{"compound": "ErAsTe", "space_group": "Pnma", "method": "vdW-DF-cx", "mass density [g/cm^3]": 8.55, "energy relative to competing phases [meV per atom]": -99}
{"compound": "Li2AgF5", "space_group": "C2/m", "system": "(112) surface", "method": "DFT-r2SCAN", "remark": "perhaps lowered by a distortion", "surface energy γ [J/m^2]": 0.01}
{"compound": "ordered Mg0.125Zn0.875O", "space_group": "Cm", "method": "DFT-r2SCAN", "B_0 [GPa]": 146}
{"compound": "Rh2Pb3", "space_group": "R-3c", "system": "(01-12) slab", "method": "DFT-r2SCAN", "surface energy γ [J/m^2]": 0.66}
{"compound": "Cu2InAlSe3S", "space_group": "P1", "method": "DFT-r2SCAN", "shear modulus [GPa]": 28, "Young's modulus of elasticity [GPa]": 74}
{"compound": "cubic BaMoO3", "system": "j: 0.25, double counting: following, bands: pbesol, kelvin: 600", "method": "PBEsol+DMFT at 600 K with J = 0.25 eV, paramagnetic", "DMFT spectral gap in the paramagnetic state [eV]": 0.0, "DMFT quasiparticle mass enhancement m*/m_b": 1.38, "DMFT electronic specific heat coefficient per formula unit [mJ/(mol K²)]": 7.4, "maximum persistent local magnetic moment along one axis in the paramagnetic state (DMFT) [μB]": 0.34, "largest equal-time local moment ⟨m_z²⟩^(1/2) from dynamical mean-field theory (DMFT) [μB]": 1.64}
{"compound": "CaCoN", "space_group": "P4_2/mmc", "system": "(101) slab", "method": "DFT-r2SCAN", "surface energy γ [J/m^2]": 1.37}
{"compound": "Fe3Al2Ge4", "space_group": "Cmcm", "method": "DFT-PBEsol", "net spin moment [Bohr magnetons per atom]": 0.00}
{"compound": "scheelite-type barium tungsten oxide", "method": "DFT-HSE06", "calculated E_g^dir [eV]": 6.39}
{"compound": "Rh2FeSn", "space_group": "I4/mmm", "method": "the RPA on formation and cohesion (on r2SCAN's orbitals)", "remark": "from white Sn", "formation energy from exact exchange plus RPA correlation (EXX+RPA) [eV atom⁻¹]": -0.449}
{"compound": "ScWTc2", "space_group": "Fm-3m", "method": "DFT-r2SCAN", "mass density [g/cm^3]": 11.29, "energy relative to competing phases [meV per atom]": 4, "cohesive energy (E_coh) [eV atom⁻¹]": 6.37, "DOS at E_F [per eV per atom]": 0.93}
{"compound": "trinickel boride (Ni3B)", "space_group": "Pnma", "method": "DFT-r2SCAN", "ΔH_f [eV atom⁻¹]": -0.24, "experiment": "formation enthalpy = -88.9 kJ/mol, or -0.23 eV/atom (orthorhombic, 298 K)"}